Crystal	System	Theory	Remark	Energy of solution of germanium from rutile GeO2, forming monoclinic HfO2 [eV per Ge]	Magnitude of the dopant-induced change in the vacuum potential step across the slab [eV]
a free-standing (111) film of 6 cation layers cut from monoclinic (P21/c) Hf0.5Zr0.5O2	Hf and Zr in alternate planes, bare, doped with 1 Ge for Hf per 49 Å² cell, dopants in the middle layers	LDA on r²SCAN+rVV10 geometries	not checked against measurements	1.118	0.19